DFT results

r2SCAN+U run on NiAsO2 (space group R-3m, #166) finished: bare conduction-electron plasma energy E_p = 5.12 eV, lowest principal unscreened plasma frequency = 3.68 eV, lowest plasmon energy = 19.27 eV, −Re(ε)/Im(ε) at a wavelength of 633 nm = 0.60, fraction of incident sunlight absorbed by an opaque specimen = 44 %, visible transmittance T_vis at a film thickness of 10 nm = 55 %
r2SCAN+rVV10 run on C14H21NO4 (space group P-1, #2) finished: calculated VBM–CBM gap = 2.84 eV